DFT results

Cu₄La₃P₄O₂ (space group No. 139), neutral Cu-on-P antisite defect (CuP) (4-fold site), 26-site supercell by DFT (r2SCAN) => N(E) within ~0.4 eV of E_F 0.166 states/eV per atom
In₆AuSr₂ (space group No. 147), neutral vacancy on the Sr sublattice (VSr), 27-site supercell by DFT-PBEsol => N(E) within ~0.4 eV of E_F 0.487 states/eV per atom
BaMg6Ga4 (space group P-6m2), neutral Mg vacancy (12-fold site), 33-atom cell by DFT (r2SCAN) => N(E) within ~0.4 eV of E_F 0.304 states/eV per atom
Sc4AgCu2Ga (space group R-3m), Li substituting for Ag, 1 in 4 by HSE12s => N(E) within ~0.4 eV of E_F 0.595 states/eV per atom
AlPdPt₂ (space group No. 69), Ga substitutional on Al (GaAl), 1 out of 8 by DFT (r2SCAN) => N(E) within ~0.4 eV of E_F 0.528 states/eV per atom
Sc₄CS₃ (space group No. 139) by DFT (LDA) => N(E) within ~0.4 eV of E_F 0.358 states/eV per atom
InZnAg₅ (space group No. 123), neutral vacancy on the Ag sublattice (VAg) (11-fold site), 28-site supercell by hybrid DFT (HSE06) => N(E) within ~0.4 eV of E_F 0.296 states/eV per atom
ordered Hf₀.₅Zr₀.₅Ga₃ (space group No. 123), neutral Hf-on-Ga antisite defect (HfGa) (next to 8 Ga and 4 Zr), 32-site supercell by r2SCAN+SOC => N(E) within ~0.4 eV of E_F 0.355 states/eV per atom
ScMnRuSi2 (space group I-4m2), neutral Si vacancy, 25-atom cell by hybrid DFT (HSE06) => N(E) within ~0.4 eV of E_F 0.381 states/eV per atom, spin polarization near the Fermi level -3.41 %, total spin moment m_s of the cell 16.57 μB, largest atomic spin magnetic moment 3.908 μB
NiPt₄Ba₂Ge₃ (space group No. 115), neutral Ni-on-Ge antisite defect (NiGe) (4-fold site), 30-site supercell by DFT (r2SCAN) => N(E) within ~0.4 eV of E_F 0.702 states/eV per atom
Ni₂MoSi₂ (space group No. 127), Sb substitutional on Si (SbSi), 1 out of 12 by HISS => N(E) within ~0.4 eV of E_F 0.159 states/eV per atom
Ni₅MnSb (space group No. 123), neutral Sb-on-Ni antisite defect (SbNi) (12-fold site), 28-site supercell by DFT (r2SCAN) => N(E) within ~0.4 eV of E_F 0.548 states/eV per atom, spin polarization near the Fermi level -13.01 %, total spin moment m_s of the cell 21.33 μB, largest atomic spin magnetic moment 3.637 μB